Computed values

the gas-phase reaction SMe2 → SMe + Me was studied in ωB97M-V//PBE0-D3(BJ) (remark: not checked against measurements), where its bond dissociation enthalpy at 298 K equals 307.1 kJ/mol, its Gibbs energy of reaction at 298 K and 1 bar equals 261 kJ/mol, its Gibbs energy of reaction at 500 K and 1 bar equals 228 kJ/mol and its Gibbs energy of reaction at 700 K and 1 bar equals 196 kJ/mol.

the gas-phase reaction GaF3 → GaF2 + F was studied in PBE0-D3(BJ) (remark: not checked against measurements), where its bond dissociation enthalpy at 298 K equals 483.6 kJ/mol and its reaction entropy at 298 K and 1 bar equals 145 J/(mol K).

the gas-phase reaction YCp2(NiPr2) → YCp2 + NiPr2 was studied in CCSD(T)//PBE0-D3(BJ) (remark: not checked against measurements; the program warned about an electronic state), where its bond dissociation enthalpy at 298 K equals 362.8 kJ/mol.

Within CCSD(T)//PBE0-D3(BJ), the gas-phase reaction GaH2(NEtMe) → GaH2 + NEtMe (remark: not checked against measurements) is found to have a bond dissociation enthalpy at 298 K of 348.3 kJ/mol.

the gas-phase reaction Ta(SiMe3)Cl4 → TaCl4 + SiMe3 was studied in r2SCAN-D4//PBE0-D3(BJ) (remark: not checked against measurements), where its bond dissociation enthalpy at 298 K equals 187.0 kJ/mol.

Within PBE0-D3(BJ), the gas-phase reaction Hf(SiH3)(NMe2)3 → Hf(SiH3)(NMe2)2 + NMe2 (remark: not checked against measurements) is found to have a bond dissociation enthalpy at 298 K of 404.6 kJ/mol and a reaction entropy at 298 K and 1 bar of 214 J/(mol K).

the gas-phase reaction LaCl3(OH2) → LaCl3 + H2O was studied in ωB97M(2)//PBE0-D3(BJ) (remark: not checked against measurements), where its bond dissociation enthalpy at 298 K equals 96.5 kJ/mol.

the gas-phase reaction Y(OSiMe3)3 → Y(OSiMe3)2 + OSiMe3 was studied in PBE0-D3(BJ) (remark: not checked against measurements), where its bond dissociation enthalpy at 298 K equals 513.9 kJ/mol and its reaction entropy at 298 K and 1 bar equals 148 J/(mol K).

Within CCSD(T)//PBE0-D3(BJ), the gas-phase reaction CaF2 → CaF + F (remark: not checked against measurements) is found to have a bond dissociation enthalpy at 298 K of 579.9 kJ/mol.

Within ωB97M-V//PBE0-D3(BJ), the gas-phase reaction Mo(C4H6)(CO)4 → Mo(C4H6)(CO)3 + CO (C4H6: butadiene) (remark: this method missed its lab check) is found to have a bond dissociation enthalpy at 298 K of 125.1 kJ/mol, a Gibbs energy of reaction at 298 K and 1 bar of 79 kJ/mol, a Gibbs energy of reaction at 500 K and 1 bar of 46 kJ/mol and a Gibbs energy of reaction at 700 K and 1 bar of 14 kJ/mol.

the gas-phase reaction Ir(MeCp)(C2H4)2 → Ir(MeCp)(C2H4) + C2H4 was studied in CCSD(T)//PBE0-D3(BJ) (remark: not checked against measurements), where its bond dissociation enthalpy at 298 K equals 199.1 kJ/mol.

Within ωB97M-V//PBE0-D3(BJ), the gas-phase reaction SnCl4 → SnCl3 + Cl is found to have a bond dissociation enthalpy at 298 K of 348.8 kJ/mol, a Gibbs energy of reaction at 298 K and 1 bar of 304 kJ/mol, a Gibbs energy of reaction at 500 K and 1 bar of 274 kJ/mol and a Gibbs energy of reaction at 700 K and 1 bar of 243 kJ/mol.